| formula | symmetry | functional | result |
|---|---|---|---|
| La7Pt3 | P63mc, No. 186 | r²SCAN | DOS at E_F with SOC 1.02 per eV per atom; E_coh with spin-orbit coupling 5.07 eV atom⁻¹ |
| BaAu6Zn12 | R-3m, No. 166 | r²SCAN | DOS at E_F with SOC 0.27 per eV per atom |
| CuAu3Ge | P21/m, No. 11 | r²SCAN | DOS at E_F with SOC 0.26 per eV per atom |
| Hf3Pd12Au | P4/mmm, No. 123 | r²SCAN | DOS at E_F with SOC 0.26 per eV per atom |
| Mg2AuSn | P4/mmm, No. 123 | r²SCAN | DOS at E_F with SOC 0.31 per eV per atom |
| Sc5Mg2Pd2Pt | P4/mbm, No. 127 | r²SCAN | DOS at E_F with SOC 0.63 per eV per atom |
| RbNiNpSe3 | P21/m | r2SCAN+rVV10 | DOS at E_F with SOC 0.31 per eV per atom |
| Bi2Cu2ScO4Te2 | I4/mmm, No. 139 | r2SCAN+rVV10 | DOS at E_F with SOC 0.15 per eV per atom |
| Ca2AuSi3 | Fmmm | r²SCAN | DOS at E_F with SOC 0.13 per eV per atom |
| Hf2Pt2In | P4/mbm | r²SCAN | DOS at E_F with SOC 0.39 per eV per atom |
| Ta4V9 | R-3m, No. 166 | r²SCAN | DOS at E_F with SOC 0.99 per eV per atom; E_coh with spin-orbit coupling 5.58 eV atom⁻¹ |
| La2Cu2Au3 | Cmcm, No. 63 | r²SCAN | DOS at E_F with SOC 0.53 per eV per atom |